Simulation summary

Crystal	Space group	Case	Theory	Remark	Result
B2 VRu	-	-	PBEsol+DMFT	-	maximum dynamically screened moment of a d shell in the paramagnetic state 0.438 μB; largest instantaneous d-shell magnetic moment 1.890 μB
Hf3Ta4NbC8	P2/m	-	HSE06	-	density of states N(E) averaged over approximately E_F ± 0.4 eV 0.228 states/eV per atom
intermetallic CaPtAl2	R3m	(11-20) facet, 4.3 Å film	r2SCAN	doubtful	density of states N(E) averaged over approximately E_F ± 0.2 eV 0.495 states/eV per atom
intermetallic Y2PtAl	P4/mmm	(110) facet, 5.0 Å film	r2SCAN	-	density of states N(E) averaged over approximately E_F ± 0.2 eV 1.171 states/eV per atom
NbMo3S3Se5	Cm	bismuth substituting for selenium (site 3 of 5), 1 in 10	LDA	-	density of states N(E) averaged over approximately E_F ± 0.4 eV 0.454 states/eV per atom
D019 WIr3	P63/mmc	(10-11) facet, 16.1 Å film	PBEsol	-	density of states N(E) averaged over approximately E_F ± 0.2 eV 0.734 states/eV per atom
RbK2SbBr6	R3	-	LDA	-	calculated largest spacing between adjacent energy levels near the Fermi level 3.069 eV; calculated HOMO-LUMO energy gap ΔE_HL 3.069 eV
La2Rh3AuGa4	P-4m2	neutral Ga vacancy (site 1 of 3), 30-atom cell, from the pure elements	WC	doubtful: it includes the strain energy of another functional's geometry	energy of formation 1.42 eV
ordered In0.5Al0.5Se	R3m	-	PBEsol	-	C44 27.29 GPa; VRH Poisson's ratio 0.263; polycrystalline longitudinal elastic wave velocity v_l 4.045 km/s; polycrystalline transverse sound velocity 2.295 km/s; Debye characteristic temperature from elastic data 268.8 K
niobium molybdenum rhenium sulfide NbMo2ReS8	Pmm2	arsenic substituting for sulfur (next to 1 Mo and 2 Re), 1 in 16	HSE06+D3(BJ)	-	ΔE_sub 0.18 eV
MgCd4Zn3S8	Cm	neutral Zn-on-Cd antisite (site 3 of 4), 32-atom cell, from the pure elements	r2SCAN+D3(BJ)-ATM	-	energy of formation -0.38 eV
TiMo3S7Se	Pm	neutral sulfur vacancy (site 4 of 7), 24-atom cell	r2SCAN+D3(BJ)	-	density of states N(E) averaged over approximately E_F ± 0.4 eV 0.168 states/eV per atom